At the DFT-r2SCAN level, MgZnO2 in space group Pmc2₁ with 3.12% Nb substitution on the Zn sublattice, 6.6×10²⁰ cm⁻³ (ordered alloy, periodic array of neutral dopants, at the undoped r2SCAN lattice, no spin-orbit coupling) (remark: not checked against measurements) shows a Nb contribution to the conduction band minimum of 1.0 % and a conduction band edge spin splitting (minority minus majority) of 0.024 eV.
According to LAK on r2SCAN geometries, α-Ga2O3 (R-3c) with 1.56 at.% of the Ga sublattice occupied by Nb (6.5×10^20 cm^-3) (periodic array of neutral dopants, at the undoped r2SCAN lattice, no spin-orbit coupling) (remark: not checked against measurements; dopant states pin the Fermi level, so the carrier count is an estimate) has a Nb contribution to the conduction band minimum of 0.2 % and a conduction band edge spin splitting (minority minus majority) of 0.010 eV.